ωB97M-V//ωB97X-D3(BJ) predicts that the dissociation of RuCl(CO)3 into Ru(CO)3 and Cl in the gas phase (remark: not checked against measurements) has an energy required to break the bond at T = 0 K of 3.67 eV. r2SCAN-D4//ωB97X-D3(BJ) predicts that AsH2(SH) → AsH2 + SH (gas phase) (remark: not checked against measurements) has an energy required to break the bond at T = 0 K of 2.50 eV. r2SCAN-D4//ωB97X-D3(BJ) gives the gas-phase dissociation ScCl3 → ScCl2 + Cl (remark: not checked against measurements) an energy required to break the bond at T = 0 K of 5.28 eV. PBE0-D3(BJ)//ωB97X-D3(BJ) predicts that the gas-phase dissociation ZnH(SiMe3) → Zn(SiMe3) + H (remark: not checked against measurements) has an energy required to break the bond at T = 0 K of 3.02 eV.